zinc-blende Ge0.5Si0.5 (space group F-43m, cubic), Cu on the Si site | HSE (remark: less sure for a partly filled d or f shell; a charge may not be stable; a lower state may be missing; this method missed its lab check) | (2-/-) CTL above the VBM 0.92 eV | (2-/-) CTL below the CBM 0.17 eV
anatase TiO2 (space group I41/amd), B on O's site | DD-RSH-CAM (remark: an unsure finite-size correction) | (4+/5+) CTL above the VBM 4.35 eV | (4+/5+) CTL below the CBM 0.31 eV
InP, Ni interstitial defect | HSE (remark: a lower state may be missing; less sure for a partly filled d or f shell; this method missed its lab check) | (0/+) CTL above the VBM 1.05 eV | donor ionization energy (0/+) 0.37 eV
C substituting for S beside an empty S site in the other S sublayer of an unsupported 2H-WS2 monolayer | dielectric-dependent range-separated hybrid r2SCAN (remark: such values missed their lab check) | (0/+) CTL above the VBM 0.13 eV | donor ionization energy (0/+) 2.80 eV | ε(+1/0) − E_vac -6.30 eV | acceptor ionization energy (-/0) 2.23 eV | (-/0) CTL below the CBM 0.70 eV | ε(0/-1) − E_vac -4.21 eV
α-Al2O3 (space group R-3c, rhombohedral), Mg on the Al site next to a vacant O site, most stable configuration of each charge state | r²SCAN (remark: not checked against measurements) | acceptor ionization energy (-/0) 3.92 eV | pressure coefficient of ε(0/-1) − E_V -3 meV/GPa | ∂(E_CBM − ε(0/-1))/∂P 52 meV/GPa
beta-Si3N4 (space group P63/m, hexagonal), S on the N site, nitrogen site having 3 silicon neighbours, mean distance 1.74 Å, excess of spin-up over spin-down worth 1 μB at charge -2 and 0 μB at charge -3, charge -2 relaxed to a metastable form | HSE (remark: it has rearranged away from the named sites; one charge is never the lowest (negative U)) | (3-/2-) CTL above the VBM 4.13 eV | (3-/2-) CTL below the CBM 1.64 eV
vacancy of Sn beside a vacancy of S in free-standing monolayer 1T-SnS2 | rev-vdW-DF2 (remark: such values missed their lab check) | (0/2+) CTL above the VBM 0.53 eV | (0/2+) CTL below the CBM 0.96 eV | ε(+2/0) − E_vac -6.42 eV
InGaZnO4 (space group P2/m), Os on Ga's site, with its cations ordered, net spin 2 μB at charge +3 and 1 μB at charge +2 | r²SCAN (remark: this method missed its lab check) | (2+/3+) CTL above the VBM 0.39 eV | (2+/3+) CTL below the CBM 1.41 eV
Y_N in free-standing monolayer h-BN | r2SCAN+rVV10+SOC (remark: such values missed their lab check) | (+/2+) CTL above the VBM -0.99 eV | ε(+2/+1) − E_vac -7.03 eV
β-Ga2O3 (space group C2/m, monoclinic), Se on the O site, most stable configuration of each charge state | DD-r2SCAN (remark: not checked against measurements) | (0/2+) CTL above the VBM 2.34 eV | pressure coefficient of ε(+2/0) − E_V 6 meV/GPa | ∂(E_CBM − ε(+2/0))/∂P 39 meV/GPa
ferroelectric orthorhombic ZrO2, Sb on the Zr site | r2SCAN with HSE06 band edges (remark: the host's gap may be too narrow; this method missed its lab check) | (-/+) CTL above the VBM 3.21 eV | (-/+) CTL below the CBM 2.29 eV
C on Se's site in free-standing monolayer WSe2 (2H) under 4% biaxial tension | r2SCAN+rVV10 (remark: such values missed their lab check) | acceptor ionization energy (-/0) 1.13 eV | (-/0) CTL below the CBM -0.01 eV | ε(0/-1) − E_vac -4.27 eV